Calculated properties

compound; system; functional; remark; result
amorphous InGaZnO_x (In/Ga/Zn molar ratio 1/1/2); "O atom (neighbours Zn at 1.83 Å (which has 3 O), Ga at 1.86 Å (4 O), Ga at 1.91 Å (4 O); 3.4 Å from the defect) at an O vacancy (charge +2; the missing O was bonded to 2 In and 2 Zn; nearest metals Zn at 1.8 Å, In at 2.3 Å, In at 2.3 Å, Zn at 2.8 Å and Ga at 3.3 Å)"; r²SCAN with half a core hole; "such values missed their lab check; a learned potential made the glass"; "change in oxygen K-edge X-ray absorption onset energy from that of the same atom without the defect -0.05 eV; O K-edge XAS centroid shift vs. the same atom in the defect-free structure 0.64 eV"
monoclinic gallium(III) oxide; Ca_Ga, charge +1, spin 1, on the Ga site with 6 O at a mean 2.00 Å, about C1 symmetry, nucleus: O with 2 Ga at 1.91 to 2.06 Å and 1 Ca at 2.31 Å, with the most spin; HSE06; -; "Fermi contact hyperfine coupling a_iso of ¹⁷O -29.2 MHz; ¹⁷O dipolar hyperfine coupling T (A∥ = a_iso + 2T) -61.8 MHz; quadrupolar coupling constant χ of oxygen-17 -13.9 MHz; η_EFG 0.56; local spin population from Voronoi analysis 0.832 electrons; site-projected net spin of s character (PAW sphere) 0.013 electrons"
a-GaZnO (Ga:Zn = 1:1); "Ga atom (bonded to 4 O; 2.85 Å from the defect) at an O vacancy holding one H (charge +1; as H on metal; the missing O was bonded to 2 Ga and 1 Zn; nearest metals Ga at 1.8 Å, Zn at 2.1 Å, Ga at 2.8 Å, Zn at 2.9 Å and Ga at 3.2 Å)"; LAK on r²SCAN geometries; "such values missed their lab check; a learned potential made the glass; the sign means little, as η is near 1"; ⁷¹Ga C_Q -25.4 MHz
bare Ru(0001); "band of the C-C stretch of CH bonded to two C and Ru (mixed with the bend of CH bonded to two C and Ru; the higher in wavenumber of 2 such; one mode per cell) at the reacting site before the step C5H5* + H* → CpH (earlier: CpH dissociates at a bond to H), 1.0 nm² cell"; r²SCAN+rVV10; -; "avg. bond length (stretching bonds) 1.451 Å; longitudinal Cartesian force constant between the bonded atoms 23.6 eV/Å²; fraction of the band's vibrational character from the assigned motion 50 %"